With HSE06, we obtain for iron substituting for hafnium (Fe_Hf) in hafnium orthosilicate (I4₁/amd, tetragonal) (charge -1, spin 5/2, about D2d symmetry, nucleus: Hf with 8 O at 2.06 to 2.28 Å, 3.56 Å from the atom with the most spin, mean of 4 alike) a local spin population from Voronoi analysis of 0.002 electrons and a d-orbital spin population in the atom's PAW sphere of 0.002 electrons.

With DD-PBE0 on HSE06 geometries, we obtain for C on O's site next to Y on Hf's site in monoclinic HfO2 (P21/c) (charge 0, spin 1/2, on the O site with 3 Hf at a mean 2.08 Å, about C1 symmetry, nucleus: Hf with 6 O at 2.07 to 2.27 Å and 1 C at 2.23 Å, 2.23 Å from the atom with the most spin) a local spin population from Voronoi analysis of 0.013 electrons.

With r²SCAN on HSE06 geometries, we obtain for mercury substituting for silicon (Hg_Si) in beta-trisilicon tetranitride (P6₃/m, hexagonal) (charge 0, spin 1, about Cs symmetry, nucleus: Si with 4 N at 1.72 to 1.73 Å, 1.73 Å from the atom with the most spin) a local spin population from Voronoi analysis of -0.002 electrons.

Calculations on fluorine substituting for oxygen adjacent to calcium substituting for yttrium (F_O–Ca_Y) in cubic yttrium(III) oxide (charge -1, spin 1/2, on the Y site with 6 O at a mean 2.28 Å, about C1 symmetry, nucleus: Y with 5 O at 2.22 to 2.33 Å and 1 F at 2.42 Å, 4.0 Å from the atom with the most spin) with r²SCAN on HSE06 geometries yield a local spin population from Voronoi analysis of 0.132 electrons.

With r²SCAN on HSE06 geometries, we obtain for a fluorine interstitial defect adjacent to magnesium substituting for silicon (Fᵢ–Mg_Si) in 4H-carborundum (4H polytype, charge 0, spin 1/2, on the quasi-cubic site of Si, about Cs symmetry, nucleus: C with 4 Si at 1.87 to 1.90 Å, 2.8 Å from the atom with the most spin, mean of 2 alike) a local spin population from Voronoi analysis of 0.049 electrons.

With r²SCAN on HSE06 geometries, we obtain for a boron vacancy defect adjacent to carbon substituting for boron (Vac_B–C_B) in c-boron nitride (charge 0, spin 1, about Cs symmetry, nucleus: C with 4 N at 1.40 to 1.53 Å, part of the defect, 4.04 Å from the atom with the most spin) a local spin population from Voronoi analysis of 0.000 electrons.

With r²SCAN on HSE06 geometries, we obtain for vanadium substituting for tin in tetragonal rutile stannic oxide (charge 0, spin 1/2, about D2h symmetry, nucleus: Sn with 6 O at 2.05 to 2.08 Å, 3.17 Å from the atom with the most spin, mean of 2 alike) a local spin population from Voronoi analysis of 0.011 electrons.

Calculations on ruthenium substituting for aluminum (Ru_Al) in wurtzite aluminium nitride (charge -1, spin 1, about C3v symmetry, nucleus: Al with 4 N at 1.85 to 1.92 Å, 2.92 Å from the atom with the most spin, mean of 3 alike) with DD-PBE0 on HSE06 geometries (remark: the ground state is unsure) yield a local spin population from Voronoi analysis of 0.001 electrons.

Calculations on an oxygen vacancy defect adjacent to yttrium substituting for zirconium (Vac_O–Y_Zr) in hafnium zirconate (Pc, monoclinic) (polar orthorhombic phase, Hf and Zr in alternate (001) planes, charge 0, spin 1/2, on the O site with 1 Hf and 2 Zr at a mean 2.11 Å, about C1 symmetry, nucleus: Hf with 7 O at 2.04 to 2.27 Å, 3.52 Å from the atom with the most spin) with DD-PBE0 on HSE06 geometries yield a local spin population from Voronoi analysis of 0.005 electrons.

With PBEsol on HSE06 geometries, we obtain for Al on Si's site next to O on N's site in Si2N2O (Cmc21) (charge -1, spin 1/2, about C1 symmetry, nucleus: Al with 2 O at 1.71 to 1.74 Å and 2 N at 1.83 to 1.84 Å, part of the defect, 3.65 Å from the atom with the most spin) (remark: this charge is never the stable one) a local spin population from Voronoi analysis of 0.000 electrons.

With DD-PBE0 on HSE06 geometries, we obtain for silicon substituting for lanthanum adjacent to nitrogen substituting for oxygen (Si_La–N_O) in hexagonal lanthanum(III) oxide (P3̄m1, trigonal) (charge +1, spin 1/2, on the O site with 6 La at a mean 2.73 Å, about Cs symmetry, nucleus: La with 6 O at 2.37 to 2.68 Å and 1 N at 2.69 Å, 2.69 Å from the atom with the most spin, mean of 2 alike) (remark: this charge is never the stable one) a local spin population from Voronoi analysis of -0.001 electrons.

Calculations on Hf on Ga's site in zinc-blende GaP (F-43m) (charge -1, spin 1, about C3v symmetry, nucleus: Hf with 4 P at 2.48 to 2.49 Å, part of the defect and with the most spin) with DD-PBE0 on HSE06 geometries yield a local spin population from Voronoi analysis of 0.849 electrons.

With HSE06, we obtain for a fluorine interstitial defect adjacent to titanium substituting for zirconium (Fᵢ–Ti_Zr) in monoclinic zirconium oxide (P2₁/c, monoclinic) (charge -2, spin 1/2, about C1 symmetry, nucleus: F with 3 Zr at 2.21 to 2.38 Å and 5 O at 2.30 to 2.53 Å, part of the defect, 3.26 Å from the atom with the most spin) a local spin population from Voronoi analysis of 0.003 electrons and a p-orbital spin population in the atom's PAW sphere of 0.001 electrons.

With HSE06, we obtain for interstitial Ti in diamond cubic Si (Fd-3m) (charge 0, spin 1, about C3v symmetry, nucleus: Si with 4 Si at 2.33 to 2.36 Å, 4.8 Å from the atom with the most spin, mean of 3 alike) (remark: the ground state is unsure) a local spin population from Voronoi analysis of 0.006 electrons, a s-orbital spin population in the atom's PAW sphere of 0.003 electrons and a d-orbital spin population in the atom's PAW sphere of 0.001 electrons.

With DD-PBE0 on HSE06 geometries, we obtain for manganese substituting for titanium (Mn_Ti) in tetragonal strontium titanium oxide (I4/mcm, tetragonal) (charge -2, spin 5/2, about Ci symmetry, nucleus: Ti with 6 O at 1.81 to 2.03 Å, 3.88 Å from the atom with the most spin, mean of 4 alike) (remark: some of the distortion may be the host's own) a local spin population from Voronoi analysis of 0.036 electrons.

Calculations on Os on Ti's site in rutile TiO2 (P42/mnm) (charge +1, spin 3/2, about D2h symmetry, nucleus: Os with 6 O at 1.94 to 1.96 Å, part of the defect and with the most spin) with r²SCAN on HSE06 geometries yield a local spin population from Voronoi analysis of 1.892 electrons.

Calculations on a phosphorus vacancy defect adjacent to tin substituting for indium (Vac_P–Sn_In) in zincblende indium(III) phosphide (charge +1, spin 1/2, about Cs symmetry, nucleus: P with 4 In at 2.55 to 2.58 Å, 2.55 Å from the atom with the most spin, mean of 2 alike) with DD-PBE0 on HSE06 geometries (remark: this charge is never the stable one) yield a local spin population from Voronoi analysis of 0.050 electrons.

Calculations on an oxygen vacancy defect adjacent to sulfur substituting for oxygen (Vac_O–S_O) in α-quartz silicon dioxide (P3₂21, trigonal) (charge -1, spin 1/2, about C1 symmetry, nucleus: Si with 3 O at 1.66 to 1.68 Å and 1 Si at 2.37 Å, 2.37 Å from the atom with the most spin) with HSE06 (remark: a lower, rearranged state exists) yield a local spin population from Voronoi analysis of 0.320 electrons, a s-orbital spin population in the atom's PAW sphere of 0.053 electrons, a p-orbital spin population in the atom's PAW sphere of 0.064 electrons and a d-orbital spin population in the atom's PAW sphere of 0.018 electrons.

Calculations on an antimony-vacancy complex (Vac_Ge–Sb_Ge) in alpha-germanium (at the measured lattice, charge 0, spin 1/2, about Cs symmetry, nucleus: Ge with 3 Ge at 2.47 to 2.57 Å, 3.64 Å from the atom with the most spin, mean of 2 alike) with DD-PBE0 on HSE06 geometries yield a local spin population from Voronoi analysis of 0.020 electrons.

Calculations on N on As's site next to Se on As's site in zinc-blende GaAs (F-43m) (charge 0, spin 1/2, about Cs symmetry, nucleus: Ga with 1 N at 2.04 Å, 2 As at 2.50 Å and 1 Se at 2.70 Å, with the most spin) with PBEsol on HSE06 geometries (remark: this charge is never the stable one; the cell is far too small for this state) yield a local spin population from Voronoi analysis of 0.064 electrons.